Calculated properties

Sn2Si3CGe4 in Imm2 by AM05 => density of states within about 0.4 eV of the Fermi level 0.134 states/eV per atom
cobalt metavanadate in C2/m, No. 12, Va_V^0, 27-atom cell, from the pure elements by DFT-PBEsol (remark: doubtful) => formation energy 8.97 eV
MgSc4CdAl2 in R-3m, In substituting for Mg, 1 in 4 by DFT (LDA) => lattice constant a 4.791 Å, lattice constant c 23.49 Å, mean distance from the doped site to its 8 nearest neighbours 2.951 Å, change in volume per atom -0.034 %
Nb2MoSi6 in C222, (001) surface, 13.1 Å film by DFT-r2SCAN => density of states within about 0.2 eV of the Fermi level 0.527 states/eV per atom
intermetallic WMo in Cmmm, No. 65, (100) slab, 9.4 Å film by DFT (LDA) (remark: doubtful: it includes the strain energy of another functional's geometry) => surface energy 4.19 J/m2
tungsten aluminum nitride WAlN2 in P3m1, No. 156, (11-20) slab, 9.0 Å film by DFT-PBE => work function 3.63 eV
Cu3Al4 in C2/m, neutral B interstitial, 35-atom cell, Al-rich by DFT-r2SCAN (remark: doubtful: it includes the strain energy of another functional's geometry) => formation energy 0.62 eV
Cs2HF in R-3m, No. 166 by DFT-PBE (remark: without LO-TO splitting) => highest zone-center phonon 592 cm-1
NbPSe in Immm, No. 71 by DFT-PBEsol => formation energy -0.83 eV/atom
BiSb3Se2Te4 in Pm, No. 6, two-dimensional (2D) nanosheet, 2 layers by PBEsol+D3 => electron affinity 4.46 eV
wurtzite ZnTe in P63mc, (10-10) surface, 14.8 Å film by PBE+D3(BJ) => electron affinity 3.47 eV [experiment: ZnTe (F-43m): electron affinity = 3.5 eV (300 K)]
antimony sulfide in R-3m, No. 166 by HSE06@PBE => computed smallest direct gap 0.562 eV [experiment: Sb2S3 (Pnma): smallest direct gap = 1.72 eV (single crystal, direct, optical absorption)]
magnesium metatitanate, Ti_Mg^0 in a sheet, 30-atom cell by DFT-r2SCAN => net spin moment of the cell 2 μB
hexagonal diamond silicon, (10-10) slab, 13.3 Å film, hydrogen-capped by DFT (LDA) => electron affinity 3.77 eV
Ge3Si3N8 in R-3m, neutral Ge vacancy (6-fold site), 28-atom cell by DFT-PBE => net spin moment of the cell 4 μB, largest spin moment on one atom 0.212 μB
white tin (tin), (100) slab, 14.6 Å film by optB86b-vdW => work function 4.28 eV [experiment: work function = 4.4 eV ((100) face)]
Co3Ge2Se2 in R-3m, No. 166 by DFT-PBEsol => density of states within about 0.4 eV of the Fermi level 0.675 states/eV per atom
In2TeSe in Cm, No. 8, two-dimensional (2D) nanosheet, 2 layers by r2SCAN+D3(BJ) => ionization potential 5.54 eV
Mg3PbO4 in I4mm by PBE+D3(BJ) => electron effective mass 0.88 m_e
Si5C3 in P-43m, No. 215, C_Si^0 (next to 4 Si), 32-atom cell, Si-rich by WC (remark: doubtful: it includes the strain energy of another functional's geometry) => formation energy -3.09 eV
HfO2, (001) film, about 10 Å thick, with Se for the outermost O by DFT-r2SCAN => ionization potential 6.92 eV
B1 cadmium(II) oxide, H_i^0, 32-atom cell, Cd-rich by DFT (LDA) (remark: doubtful: it includes the strain energy of another functional's geometry) => formation energy -0.40 eV
CaSiGe in P3m1, No. 156 by DFT-PBE => density 3.429 g/cm³, mean distance to the nearest neighbour 2.669 Å, mean distance from Ge to its 3 nearest neighbours 2.490 Å, mean distance from Si to its 3 nearest neighbours 2.490 Å
Y2Sc4InGaN8 in Pm by PET-OMAD-S+D3(BJ) (machine-learned potential) => formation energy -1.59 eV/atom
Cs2PdPt2S4 in C2/m by PET-MAD-S 1.6 (machine-learned potential) => bulk modulus 27 GPa
niobium tungsten aluminum carbide NbWAlC in P-6m2, No. 187, Nb_W^0, 32-atom cell by DFT (LDA) => density of states within about 0.4 eV of the Fermi level 0.426 states/eV per atom
molybdenum tungsten sulfide MoWS6 in P4cc, No. 103 by r2SCAN+D3(BJ) => density 4.131 g/cm³, mean distance to the nearest neighbour 2.165 Å, lattice constant a 5.784 Å, lattice constant c 11.35 Å, mean distance from W to its 5 nearest neighbours 2.287 Å, mean distance from Mo to its 5 nearest neighbours 2.292 Å
zinc blende indium(III) antimonide, v_In^0, 32-atom cell, Sb-rich by DFT-PBE => formation energy 1.74 eV
BaPd2SbBi in Pmm2, No. 25, (010) slab, 7.3 Å film by DFT-PBEsol => density of states within about 0.2 eV of the Fermi level 0.816 states/eV per atom
intermetallic Ni2MnGa in I4/mmm, No. 139, (100) slab, 3.7 Å film by vdW-DF-C09 => work function 4.19 eV
TaNbV4N6 in Amm2 by DFT-r2SCAN => formation energy -1.27 eV/atom
Bi2Te3-type diindium tritelluride, two-dimensional (2D) nanosheet, 3 layers by PBE+D3(BJ) => work function 5.22 eV